Task: estimate the r²SCAN+rVV10 result for K2MnP2S6 in P2_1/c, #14.
Answer: mean Bader charge (K) 0.85 e, mean Bader charge (Mn) 1.28 e, mean Bader charge (P) 1.37 e and mean Bader charge (S) -0.95 e

Q: What does DFT-r2SCAN give for MoPt9In2 in P4/mmm, #123?
A: The states at the Fermi level per eV per atom of its element (Mo 4d) is 0.83, the states at the Fermi level per eV per atom of its element (Pt 5d) is 0.44, the states at the Fermi level per eV per atom of its element (In 5s) is 0.031 and the states at the Fermi level per eV per atom of its element (In 5p) is 0.092.

Task: estimate the DFT-r2SCAN result for Ba2Pd2Au in C2/m, #12.
Answer: permittivity at 633 nm (ε1) 2.9 and permittivity at 633 nm (ε2) 12

Task: estimate the DFT-r2SCAN result for Ta7Al6 in R-3m, #166.
Answer: elastic constant (C11) 330 GPa, elastic constant (C12) 106 GPa, elastic constant (C13) 104 GPa, elastic constant (C33) 305 GPa, elastic constant (C44) 85.3 GPa and elastic constant (C14) 10.1 GPa

Q: What does DFT-r2SCAN give for SrPdAu in C2/m, #12?
A: The absorption of a small sphere in water (400 to 700 nm) is 20 μm²/μm³ and the absorption of a small sphere in water (700 to 1350 nm) is 8.4 μm²/μm³.

Task: estimate the DFT-HSE06 result for CdZnTe2 in P3m1, #156.
Answer: calculated band gap 1.69 eV

Task: estimate the DFT-r2SCAN result for Y5Ge2Sb in I4/mcm.
Answer: plasma frequency 1.80 eV, rms Fermi velocity 2.27 ×10⁵ m/s, resistivity times mean free path 37.4 ×10⁻¹⁶ Ω m², lowest plasma frequency 1.64 eV, highest plasma frequency 2.09 eV and resistivity times mean free path along best axis 29.2 ×10⁻¹⁶ Ω m²

Q: What does r²SCAN+U give for Cu3MnO6 in P2_1/c, #14?
A: The volume is 9.7 Å³ per atom.

Task: estimate the DFT-r2SCAN result for Nb2Ni2In in P4/mbm, #127.
Answer: reflectance (450 nm) 59 %, reflectance (550 nm) 57 %, reflectance (633 nm) 57 % and reflectance (650 nm) 57 %

Q: What does DFT-r2SCAN give for (H3O)LiSO4 in Pna2_1, #33?
A: The energy of formation is -1.45 eV per atom.

Q: What does DFT-r2SCAN give for MgHf4Rh5 in P4/mmm, #123?
A: The nearest neighbours (Hf–Rh) is 2.73 Å and the nearest neighbours (Mg–Rh) is 2.82 Å.

Q: What does r²SCAN+U give for Na2NiAlO4 in P2/m, #10?
A: The magnetisation is 0.15 T.

Q: What does r²SCAN + SOC give for Li3AgH4 in Pmn21?
A: The valence spin splitting is 8 meV, the valence spin splitting coefficient α is 0.10 eV Å and the conduction spin splitting is 5 meV.

Q: What does DFT-r2SCAN give for Ti2RhSn in P4/mmm, #123?
A: The field gradient Vzz (Sn) is -8.07 ×10²¹ V/m² and the field gradient's asymmetry (Sn) is 0.00.

Q: What does DFT-r2SCAN give for DyPtSn in P-62m, #189?
A: The shear modulus is 60.1 GPa, the Young's modulus is 155 GPa, the Poisson ratio is 0.29, the density is 12.3 g/cm³, the hydrostatic bulk modulus is 121 GPa and the universal anisotropy index is 0.15.

Task: estimate the DFT-r2SCAN result for Y3Ir2Zn9 in Immm, #71.
Answer: mean Bader charge (Y) 1.68 e, mean Bader charge (Ir) -1.36 e and mean Bader charge (Zn) -0.26 e

Q: What does DFT-r2SCAN give for Pt3Ag2 in R-3m?
A: The states at the Fermi level is 0.75 per eV per atom.

Task: estimate the r²SCAN+rVV10 result for Ba4Pt2Br in R-3m, #166.
Answer: states at the Fermi level 0.44 per eV per atom

Q: What does r²SCAN+U give for K3Ni(CO3)(PO4) in Pmmn?
A: The mean Bader charge (K) is 0.87 e, the mean Bader charge (Ni) is 1.41 e, the mean Bader charge (C) is 2.32 e, the mean Bader charge (P) is 3.86 e and the mean Bader charge (O) is -1.46 e.

Task: estimate the DFT-r2SCAN result for Na2CrV2Se6 in C2/m.
Answer: states at the Fermi level per eV per atom of its element (Cr 3d) 0.096, states at the Fermi level per eV per atom of its element (V 3d) 1.01 and states at the Fermi level per eV per atom of its element (Se 4p) 0.14

Q: What does DFT-HSE06 give for BaSrGa4O8 in P-31m?
A: The calculated band gap is 4.59 eV.

Task: estimate the r²SCAN+U result for Ac5Np2O12 in P1.
Answer: net spin moment (with spin-orbit coupling) 4.72 μB per formula unit

Task: estimate the DFT-r2SCAN result for HfVSi in Pnma, #62.
Answer: wavelength (dip in reflectance) 440 nm and reflectance (dip in reflectance) 46 %

Q: What does r²SCAN+rVV10 give for LiGa3I4 in I4/mmm, #139?
A: The mean Bader charge (Li) is 0.92 e, the mean Bader charge (Ga) is 0.54 e and the mean Bader charge (I) is -0.64 e.